DFT results

Crystal; Symmetry; System; Functional; Remark; Result
reaction Cr(OH)(g) + e⁻ → Cr(g) + OH⁺(g) + 2e⁻; -; -; PBE0-D3(BJ)//ωB97X-D3(BJ); not checked against measurements; thermochemical threshold energy at 0 K 16.42 eV
HCN adsorbed on N-terminated ε-TaN(10-11); -; -; detailed balance with unit sticking on r²SCAN+rVV10//rev-vdW-DF2; the same calculation in rev-vdW-DF2 missed its lab check on binding energies; "log10 of the desorption rate constant in s⁻¹ (200 °C) -21.1; log10 of the desorption rate constant in s⁻¹ (300 °C) -14.4; log10 of the desorption rate constant in s⁻¹ (400 °C) -9.7"
Ru(0001), with a quarter layer of O in hcp hollows (2×2); -; C atom (bonded to N and 3 C) of intact adsorbed tBuNH2, coverage 0.99 per nm²; r²SCAN on r²SCAN+rVV10 geometries; -; Bader charge of C (ground state) 0.36 e
hydrogenated a-C containing 36 atom % H (C96H54 supercell); -; reaction C=C + HF → C(F)-CH of one molecule with one C=C bond, at one 1.34 Å bond picked for a low transition state, with the attacked C bonded to 3 C, and the double bond's other C to 1 H and 2 C at angles of 116° and 128° to the bond; r²SCAN on r²SCAN+rVV10 geometries; "not checked against measurements; the glass is a bond-switching model"; energy of the molecule beside the bond before it reacts (relative to the free gas and the empty glass) -0.26 eV
Ir (iridium); Fm-3m, no. 225; substrate-free layer, 1.09 nm thick, parallel to the (110) plane, slab of 8 atomic layers, ordered N adlayer (9.5 atoms/nm²) on the top surface, 300 K, transport along [001]; PBEsol on rescaled r²SCAN geometries; not checked against measurements; "ballistic conductance per width 14.4 G₀/nm; ballistic conductance per cross-sectional area 1.03 ×10¹⁵ S/m²; ratio to the bulk's ballistic conductance per area 0.500; ratio to the bulk's conductivity (at the same constant relaxation time) 0.210"
hydroxylated α-Al2O3(0001) (15.3 bridging OH/nm²); -; band of the bend of OH bonded to two Al (2 modes per cell) at the reacting site after the step O-H* + SiH2Cl2 → O-SiH2Cl* + HCl, 1.4 nm² surface cell; rev-vdW-DF2; "such values missed their lab check in r2SCAN+rVV10; the product may have lower forms; less sure, as it couples to atoms that were held"; harmonic wavenumber (intensity-weighted mean) 838 cm-1
Hf0.5Zr0.5O2 in the tetragonal P42/nmc phase with 18.8% germanium substitution on the cation sublattice; -; unstressed, disorder represented by a single Hf13Zr13Ge6O64 quasirandom cell; HSE06 on r²SCAN+rVV10 geometries; "not checked against measurements; the polar phase is strongly distorted; the tetragonal cell is distorted, and is tetragonal only on average"; "highest filled level relative to the polar Pca21 phase's (aligned at the anions) 0.02 eV; lowest empty level relative to the polar Pca21 phase's (aligned at the anions) 0.22 eV"
hydroxylated tetragonal SrTiO3(001), SrO-ended, with 3.3 OH that bridge two Sr and 3.3 lattice OH per nm²; -; "band of the bend of OH bonded to two Sr and Ti (the higher in wavenumber of 2 such; 4 modes per cell), 1.2 nm² surface cell"; r²SCAN+rVV10; "such values missed their lab check in r2SCAN+rVV10; the real surface's full reconstruction is left out"; "harmonic wavenumber (intensity-weighted mean) 1185 cm-1; harmonic wavenumber with D in place of H 854 cm-1"
gas-phase reaction Ti(iPr)(OMe)3 → Ti(OMe)3 + iPr; -; -; r²SCAN-D4//PBE0-D3(BJ); -; bond dissociation enthalpy at 298 K 206.4 kJ/mol
reaction MoO(EtCp)* → MoO* + (EtCp)* on Mo(110); -; -; RPBE//rev-vdW-DF2; this method puts whole depositions too far uphill; reaction energy (each species adsorbed separately) 0.44 eV
B20 cobalt monosilicide; -; tantalum at the cobalt position (Ta_Co); PBEsol; not checked against measurements; "change in formation energy at a hydrostatic volume change of -1.5% 302 meV; change in formation energy at a hydrostatic volume change of +1.5% -291 meV; change in formation energy at -2% biaxial strain in the (001) plane 490 meV; change in formation energy at +2% biaxial strain in the (001) plane -468 meV; change in formation energy at -1% strain under uniaxial stress along [100] 86 meV; change in formation energy at +1% strain under uniaxial stress along [100] -86 meV"
Ti (titanium); P63/mmc, no. 194; one nitrogen atom captured by a single vacancy, vacancy creation plus N insertion beside 6 Ti, NH3 dissociating to supply N and give off H2; r²SCAN; "not checked against measurements; a site further from the vacancy may bind it more"; "solution energy (without zero-point energy) -0.78 eV; solution energy (with zero-point energy) -1.20 eV"
Pca2_1 ZrO2:V with 12.5% V and 3.12% charge-compensating vacancies, both on the cation sublattice; -; zero external stress, single Zr27V4O64 SQS cell, lowest-lying free (unconstrained) switching path found, 32-f.u. cell; r²SCAN+rVV10; not checked against measurements; switching barrier 27.4 meV per formula unit
gaseous WBr2⁻; -; sextet, anion of: tungsten dibromide; PBE0-D3(BJ)//ωB97X-D3(BJ); a ground state's spin is unsure; electronic energy of the quartet relative to the sextet 0.53 eV
the reaction SiBrCl3* → SiBrCl2* + Cl* on Si-terminated TaSi2(10-12); -; -; r²SCAN+rVV10//rev-vdW-DF2; the same calculation in rev-vdW-DF2 missed its lab check; "activation barrier from the adsorbed reactant 0.54 eV; energy of the transition state relative to the gas-phase reactant 0.09 eV"
amorphous mixed oxide of indium, gallium and zinc in the atomic proportions 4:2:3; -; "O atom (bonded to 3 In and 1 Zn; 3.21 Å from the defect) at an O vacancy (charge 0; the missing O was bonded to 3 In and 1 Zn; nearest metals In at 1.8 Å, Zn at 1.8 Å, In at 2.5 Å, In at 3.1 Å and Zn at 3.6 Å)"; r²SCAN; "such values missed their lab check; a learned potential made the glass"; "quadrupole coupling C_Q of ¹⁷O -2.87 MHz; field-gradient asymmetry η 0.47"
bare (-111)-oriented monoclinic ZrO2 surface; -; ordered monolayer of the phosphonic acid C11H25O3P (R-PO(OH)2 → RPO3H* + H*, R = undecyl, H* on a surface anion); rev-vdW-DF2; "this kind of calculation missed its lab check; at one density or more, a proton has passed between the heads, so the equation gives their average form; at one density or more, protons moved, so the layer isn't quite the equation's product"; packing density with the lowest energy per molecule (out of 2.25 and 4.51) 2.25 molecules/nm²
HfSi2 (hafnium disilicide); Cmcm, no. 63; no deviation from stoichiometry; r²SCAN + transition-state theory with r²SCAN vibrations; "this method missed its lab check on diffusion in compounds; a lower path may exist"; "Arrhenius activation energy at 300 °C of the net-transport (not tracer) diffusivity of Si (along b) 2.41 eV; log10 of the net-transport (not tracer) diffusivity of Si in cm²/s at 100 °C (along b) -33.7; log10 of the net-transport (not tracer) diffusivity of Si in cm²/s at 300 °C (along b) -22.4; log10 of the net-transport (not tracer) diffusivity of Si in cm²/s at 400 °C (along b) -19.2; prefactor of the net-transport (not tracer) diffusivity of Si (along b) 0.06 cm²/s; activation volume of the net-transport (not tracer) diffusivity of Si (along b) 0.94 atomic volumes"
Mo substituting for Ta in amorphous Ni50Ta50; -; mean value over the sites sampled; RPBE on r²SCAN geometries; "the same calculation in r2SCAN missed its lab check; a learned potential made the glass; only 2 sites gave a value; sites were chosen for an easy hop of the host's atom"; activation energy of the vacancy hop relative to Ta's own (barrier difference less binding) 0.54 eV
methyl-functionalized amorphous SiO2 (model of SiOCH) with 2.8 Si-CH3/nm² and 1.4 OH/nm²; -; "reaction [C4H10O3Si]H* + RuO4 → [C4H10O3Si]RuO3(OH)* at a full inhibitor layer of butyltrihydroxysilane (bound by Si(nBu)(OH)3 → SiC4H11O3* + H*; 2.8 per nm²), less one molecule per cell,, 10 Pa gas pressure, 1.45 nm² cell"; transition-state theory on rev-vdW-DF2//r²SCAN+rVV10; "not checked against measurements; an unconfirmed saddle; one patch of a glass that a learned potential made; the product can fall back, so it assumes a further step that takes 1 s; the slab may have a lower form; with estimated vibrations"; "log10 of the net rate per site in s⁻¹, ignoring competing reactions (150 °C) -18.9; log10 of the net rate per site in s⁻¹, ignoring competing reactions (250 °C) -17.7; log10 of the net rate per site in s⁻¹, ignoring competing reactions (350 °C) -17.0"
a-WO3 surface (4.1 OH nm⁻²) representing the native oxide of tungsten; -; reaction MoO2Cl2 → MoO2Cl* + Cl*, surface cell area 1.46 nm²; ωB97M-V//r²SCAN+rVV10; "r2SCAN+rVV10 missed its lab check on barriers; one patch of a glass that a learned potential made; the saddle may be that of another motion"; "activation barrier (from the adsorbed state) 0.47 eV; transition-state energy (relative to the separated reactants) -0.36 eV"
gas-phase reaction Ru(iPr-amd)2(CO)2 → Ru(iPr-amd)2(CO) + CO; -; iPr-amd: N,N'-diisopropylacetamidinato; a collision-limit estimate on ωB97M(2)//PBE0-D3(BJ); not checked against measurements; "log10 of an upper bound on the high-pressure rate constant in s⁻¹ (200 °C) -2.8; log10 of an upper bound on the high-pressure rate constant in s⁻¹ (300 °C) 1.0; log10 of an upper bound on the high-pressure rate constant in s⁻¹ (400 °C) 3.6"
the aqueous cleavage of the Si-H bond of Si(GeH3)(SiH3)(OH)-H (a cluster model of SiGe) by water; -; 3 further explicit waters, in pure water, direct path with no adduct; ωB97M-V/C-PCM//B3LYP-D4; "this method missed its lab check; the change with temperature is unreliable"; "log10 of the Eyring rate per bond in s⁻¹ (80 °C, in pure water) -6.1; log10 of the Eyring rate per bond in s⁻¹ (160 °C, in pure water) -4.2"
a-InGaZnO4 at a low density of 5.24 g/cm³; -; O atom (neighbours Ga at 1.83 Å (which has 4 O), Ga at 1.89 Å (5 O), Ga at 1.95 Å (5 O)), defect-free, melt-quenched sample 1; r²SCAN ΔSCF; "not checked against measurements; a learned potential made the glass"; core-level O 1s binding-energy shift (relative to its element's mean in the defect-free film) 0.22 eV
an O vacancy with added S near the interface of amorphous Al2O3 on amorphous InGaZnO4; -; 0.7 Å into the amorphous InGaZnO4 from interface 2; r²SCAN; "one site in one model; a lower structure may be missing; a nearby site is lower; a lower state of another sort isn't counted; includes a wider rearrangement of the stack; not checked against measurements"; binding energy (positive if bound) relative to a free S atom (charge +2 before and after) 2.04 eV
amorphous indium gallium oxide with an atomic In:Ga ratio of 3:1; -; O atom (bonded to 3 In at 2.04 to 2.21 Å), defect-free, melt-quenched sample 1; HSE06 on r²SCAN geometries; "such values missed their lab check; a learned potential made the glass"; quadrupole coupling C_Q of ¹⁷O -1.97 MHz
bare NiAl (110) substrate; -; "C atom (bonded to 3 H and N; one of 8 alike) of intact adsorbed Hf(NMe2)4, 1.08 nm⁻² coverage"; r²SCAN ΔSCF on r²SCAN+rVV10 geometries; not checked against measurements; "core-level C 1s binding-energy shift (relative to C bonded to 3 H and N in gaseous Hf(NMe2)4, after adding the adsorbate-free surface's work function) -0.68 eV; initial-state part of the C 1s shift (relative to C bonded to 3 H and N in gaseous Hf(NMe2)4, after adding the adsorbate-free surface's work function) 1.25 eV; final-state (screening) part of the C 1s shift (relative to C bonded to 3 H and N in gaseous Hf(NMe2)4, after adding the adsorbate-free surface's work function) -1.93 eV"
CdSe (cadmium selenide); P63mc, no. 186; Be_Cd at the (0001) I2 stacking fault, q = 0; r²SCAN (VASP); -; relaxation volume (far from the fault) -29.4 Å³
Ba-substituted perovskite SrTiO3 (1 Ba on Sr sites per 4 formula units); -; (001) film clamped to the lattice of SrVO3, space group Cmm2, pseudocubic axes a ≤ b; LDA; "the same calculation in PBEsol on the r2SCAN+rVV10 structure missed its lab check; for one orientation of the dopants"; "optical permittivity along a 6.33; optical permittivity along b 6.26; optical permittivity along c 5.65"
hydroxylated MgO(111), with 13.1 bridging OH per nm², after replacing 3.3 OH per nm² by Cl; -; 0.92 nm² cell; r²SCAN+rVV10; -; "highest occupied level of the slab's upper half (relative to vacuum) -6.06 eV; lowest unoccupied level of the slab's upper half (relative to vacuum) -0.88 eV"
glassy Y2O3; -; reaction Y-O + H2O → Y-OH + H-O of one molecule with one Y-O bond, reaction product for a single bond of length 2.32 Å selected for low TS energy, target Y bound to 6 O, departing O bound to 3 Y at 96° and 131° from the bond; r²SCAN+rVV10; "a learned potential made the glass; other bonds change too; the molecule falls apart with no barrier"; "distance from the attacked Y to the leaving O 3.42 Å; distance from the attacked Y to the molecule's O 2.40 Å; distance from the molecule's O to the transferred H 1.47 Å; distance from the leaving O to the transferred H 1.02 Å"
surface-fluorinated monoclinic HfO2(-111) (F coverage: 18.3 atoms/nm²); -; ligand transfer F* + GaCl3 → Cl* + GaFCl2, which hands Cl to a top Hf atom (originally bonded to 5 F and 3 O), 1.31 nm² supercell; transition-state theory on ωB97M-V//r²SCAN+rVV10; "r2SCAN+rVV10 missed its lab check on barriers; a higher saddle may lie on the way; other bonds change too; the products lie above the transition state; the starting site has a lower form; the surface is metastable, as it has a lower form"; "log10 of the rate of crossing the barrier in s⁻¹ (from the gas at 1 Torr, per free site, 150 °C) 3.2; log10 of the rate of crossing the barrier in s⁻¹ (from the gas at 1 Torr, per free site, 250 °C) 2.7; log10 of the rate of crossing the barrier in s⁻¹ (from the gas at 1 Torr, per free site, 350 °C) 2.4; log10 of the rate constant of crossing the barrier in s⁻¹ (from the adsorbed state, 150 °C) 3.8; log10 of the rate constant of crossing the barrier in s⁻¹ (from the adsorbed state, 250 °C) 5.5; log10 of the rate constant of crossing the barrier in s⁻¹ (from the adsorbed state, 350 °C) 6.6"